DFT results

We ran SevenNet-l3i5+D3(BJ) (machine-learned potential) on B2BaBi2O7 [R32] and found that its formation energy is -2.06 eV/atom.

When CuIn3Ni [P3m1] (in the PdNiIn3 lattice) is calculated with r2SCAN, the average nearest-neighbor distance is 2.688 Å and the ⟨dNN⟩ (Cu site, 11-fold coordination) is 2.832 Å.

When ordered Bi2Se0.5Te2.5 [C2/m] is calculated with PBEsol (remark: without LO-TO splitting), the highest-frequency Γ mode without LO–TO splitting is 139 1/cm.

We ran HSE06+D3(BJ) on Sc3VO4Br4 [Fmm2] and found that its maximum site-projected spin moment is 1.873 Bohr magnetons.

We ran SevenNet-0 (machine-learned potential) on CaSc2ZrO6 [R-3] and found that its K0 is 91 GPa.

We ran rev-vdW-DF2 on Mo5Ti [P-1] and found that its electronic DOS in a window of about ±0.4 eV centered on the Fermi energy is 0.605 states/eV per atom.

We ran PBEsol on wurtz-stannite CZSiS (-1.5% equibiaxial strain in (001)) (remark: without LO-TO splitting) and found that its highest-frequency Γ mode without LO–TO splitting is 524 1/cm.

When monoclinic zinc tungsten oxide (ε_[001] = +2.4%, uniaxial) is calculated with evGW0@r2SCAN, the theoretical lowest direct bandgap is 4.928 eV.

When ordered Cd0.25Hg0.25Zn0.5Te [P3m1] is calculated with GW (G0W0 from r2SCAN), the theoretical electronic band gap is 1.16 eV.

We ran PET-MAD-S 1.6 (machine-learned potential) on CuPdScSn [F-43m] (remark: without LO-TO splitting) and found that its highest-frequency Γ mode without LO–TO splitting is 209 1/cm.

We ran SCAN on O2RbSc [P63/mmc] and found that its theoretical lowest direct bandgap is 4.429 eV.

We ran HSE06 on TiMo2Zr6N3 [C2/m] and found that its theoretical electronic band gap is 0.00 eV.

We ran PBEsol on SrIn2S4 (strontium thioindate) [I422] and found that its C13 is 16.39 GPa, its C33 is 108.7 GPa, its C44 is 15.67 GPa, its Hill-averaged Poisson ratio is 0.265, its aggregate compressional wave velocity VP is 3.805 km s⁻¹ and its speed of sound (shear waves, polycrystal) is 2.153 km s⁻¹.

We ran r2SCAN+D3(BJ) on monoclinic diarsenic triselenide (ε_[001] = -3%, uniaxial) and found that its lowest Γ-point phonon frequency excluding acoustic modes (imaginary reported as negative) is 15.81 1/cm.

We ran PBEsol on NaScBi2O6 [R3] (remark: without LO-TO splitting) and found that its highest-frequency Γ mode without LO–TO splitting is 544 1/cm.

When ordered Ge0.5Sn0.5S0.5Se0.5 [Cm] is calculated with MACE-MPA-0 (machine-learned potential), the formation energy is -0.33 eV/atom.